Calculated properties

Compound  Symmetry  Functional  Remark  Result
Ta3Re3Si2B  P-62m  DFT-r2SCAN  -  volume 14 Å³ per atom
Fm-3m BaF2(111) on Immm Li2PdO2(001)  -  r2SCAN+rVV10 with HSE06 band edges  -  valence offset (film less substrate) -4.01 eV; conduction offset (film less substrate) 1.58 eV
Si0.90625Sn0.09375/Si on Si0.75Ge0.25(110)  -  HSE06 with spin–orbit coupling  -  electron barrier from the first layer into the second 0.0303 eV; hole barrier from the first layer into the second 0.292 eV; calculated second layer's gap 1.05 eV
Ga2O3(01-12) (R-3c)/ZnPtF6(01-12) (R-3)  -  r2SCAN+rVV10  -  work of separation 1.01 J/m²; shortest distance across 1.88 Å; interface dipole -2.29 eV
film of Rh(001) on Y2O3(110) (bixbyite structure)  -  r2SCAN+rVV10 with HSE06 band edges  -  electron barrier 2.59 eV
NiSi on Ga2AsSb(110)  -  r2SCAN with HSE06 band edges  this method failed a lab check: a barrier's change between two contacts on one III–V crystal; this method failed a lab check: a barrier's change between two nitrides or other such compounds on Si or Ge  electron barrier 0.0183 eV; hole barrier 0.393 eV
KZnF3(100) (Pm-3m)/Sb2Se3(100) (Pnma), lattice match 2  -  r2SCAN+rVV10  -  work of separation 0.338 J/m²; shortest distance across 2.54 Å; interface dipole 0.309 eV
Fm-3m LiBr(100) on P-62m SrP(10-10)  -  r2SCAN+rVV10  -  work of separation 0.844 J/m²; shortest distance across 2.40 Å; interface dipole 0.0971 eV